DFT results

When V_O near the interface of amorphous HfO2 deposited on monolayer WS2 (3.2 Å into the amorphous HfO2 from interface 1, total charge 0, reaction: among the atoms of the O vacancy + H2, a step that breaks Hf-H and forms Hf-H) is calculated with RPBE (remark: one path at one site in one model; the start was held apart, and is no minimum; not checked against measurements), the relative energy of the initial state (zero: separated neutral site and H2 gas molecule) is 0.07 eV.
We ran RPBE on an O vacancy near the interface of SiO2 on the polar faces of Al0.25Ga0.75N (1.1 Å into the amorphous SiO2 from interface 2, the N face, (000-1), of Al0.25Ga0.75N against SiO2, total charge 0, reaction: Si-Si + H2 → Si-H + H-Si) (remark: one path at one site in one model; not checked against measurements) and found that its relative energy of the initial state (zero: separated neutral site and H2 gas molecule) is 0.23 eV, its saddle-point energy relative to the neutral site and H2 at infinite separation is 2.72 eV and its energy of the reaction-path end point relative to the neutral site and H2 at infinite separation is 1.15 eV.
We ran r2SCAN+rVV10 on V_O near the SiO2/4H-SiC interface, polar (0001) and (000-1) faces (1.2 Å into the amorphous SiO2 from interface 2, the C face, (000-1), of 4H-SiC against SiO2, total charge 0, reaction: among the atoms of Si-Si + H2, a step that breaks H-H and forms Si-H and Si-H) (remark: one path at one site in one model; not checked against measurements) and found that its relative energy of the initial state (zero: separated neutral site and H2 gas molecule) is -0.12 eV and its energy of the reaction-path end point relative to the neutral site and H2 at infinite separation is -2.10 eV.
When an intact Si-N bond near the Si3N4/Si interface on the (001) face (1.8 Å into the amorphous Si3N4 from interface 1, total charge 0, reaction: among the atoms of Si-N + H2, a step that breaks H-H and forms Si-H, Si-H and N-H) is calculated with RPBE (remark: one path at one site in one model; not checked against measurements), the relative energy of the initial state (zero: separated neutral site and H2 gas molecule) is 0.54 eV and the energy of the reaction-path end point relative to the neutral site and H2 at infinite separation is 1.56 eV.